With r2SCAN, we obtain for ordered Hf0.25Ti0.75Mn2 in P3m1 a mean Bader basin volume V_Bader of Hf of 15.3 Å³, a mean Bader basin volume V_Bader of Ti of 11.7 Å³ and a mean Bader basin volume V_Bader of Mn of 15.6 Å³.
Calculations on SrPd2Al9 in P6/mmm with r2SCAN yield a mean Bader basin volume V_Bader of Sr of 21.3 Å³, a mean Bader basin volume V_Bader of Pd of 35.9 Å³ and a mean Bader basin volume V_Bader of Al of 15.1 Å³.
Calculations on NaAgS5 in P2/c with r2SCAN+rVV10 yield a mean Bader basin volume V_Bader of Na of 9.5 Å³, a mean Bader basin volume V_Bader of Ag of 22.3 Å³ and a mean Bader basin volume V_Bader of S of 26.1 Å³.
With r2SCAN+rVV10, we obtain for MgCPH6Cl3 in P1 a mean Bader basin volume V_Bader of Mg of 5.5 Å³, a mean Bader basin volume V_Bader of C of 13.6 Å³, a mean Bader basin volume V_Bader of P of 8.4 Å³, a mean Bader basin volume V_Bader of H of 7.6 Å³ and a mean Bader basin volume V_Bader of Cl of 32.4 Å³.
Calculations on Pd8PTe2 in C2/m with r2SCAN yield a mean Bader basin volume V_Bader of Pd of 16.3 Å³, a mean Bader basin volume V_Bader of P of 12.3 Å³ and a mean Bader basin volume V_Bader of Te of 19.6 Å³.
With r2SCAN, we obtain for CaCeN2 in I41/amd a mean Bader basin volume V_Bader of Ca of 12.4 Å³, a mean Bader basin volume V_Bader of Ce of 17.0 Å³ and a mean Bader basin volume V_Bader of N of 16.6 Å³.
Calculations on double perovskite Cs2AgInBr6 in Fm-3m with r2SCAN+rVV10 yield a mean Bader basin volume V_Bader of Cs of 38.6 Å³, a mean Bader basin volume V_Bader of Ag of 18.9 Å³, a mean Bader basin volume V_Bader of In of 15.2 Å³ and a mean Bader basin volume V_Bader of Br of 36.3 Å³.
Calculations on SrPt2Ga4 in Pnma with r2SCAN yield a mean Bader basin volume V_Bader of Sr of 16.7 Å³, a mean Bader basin volume V_Bader of Pt of 24.5 Å³ and a mean Bader basin volume V_Bader of Ga of 15.6 Å³.
With r2SCAN, we obtain for BaMg2Ga in P4/nmm a mean Bader basin volume V_Bader of Ba of 31.1 Å³, a mean Bader basin volume V_Bader of Mg of 21.0 Å³ and a mean Bader basin volume V_Bader of Ga of 46.1 Å³.
Calculations on V5C2 in C2/c with r2SCAN yield a mean Bader basin volume V_Bader of V of 10.4 Å³ and a mean Bader basin volume V_Bader of C of 10.9 Å³.
Calculations on Ba2In2Al in C2/m with r2SCAN yield a mean Bader basin volume V_Bader of Ba of 32.5 Å³, a mean Bader basin volume V_Bader of In of 42.1 Å³ and a mean Bader basin volume V_Bader of Al of 26.4 Å³.
With r2SCAN+rVV10, we obtain for TlBS2 in R-3c a mean Bader basin volume V_Bader of Tl of 31.1 Å³, a mean Bader basin volume V_Bader of B of 4.4 Å³ and a mean Bader basin volume V_Bader of S of 30.2 Å³.
Calculations on YMg11Ni in C2/m with r2SCAN yield a mean Bader basin volume V_Bader of Y of 22.2 Å³, a mean Bader basin volume V_Bader of Mg of 13.9 Å³ and a mean Bader basin volume V_Bader of Ni of 70.9 Å³.
With r2SCAN, we obtain for La2Ir5P3 in Ibam a mean Bader basin volume V_Bader of La of 18.9 Å³, a mean Bader basin volume V_Bader of Ir of 18.9 Å³ and a mean Bader basin volume V_Bader of P of 14.0 Å³.
With r2SCAN, we obtain for Y2FeRhGa4 in Amm2 a mean Bader basin volume V_Bader of Y of 15.3 Å³, a mean Bader basin volume V_Bader of Fe of 16.6 Å³, a mean Bader basin volume V_Bader of Rh of 21.6 Å³ and a mean Bader basin volume V_Bader of Ga of 18.7 Å³.
With r2SCAN, we obtain for ZrPtIn in P-62c a mean Bader basin volume V_Bader of Zr of 14.5 Å³, a mean Bader basin volume V_Bader of Pt of 25.1 Å³ and a mean Bader basin volume V_Bader of In of 18.9 Å³.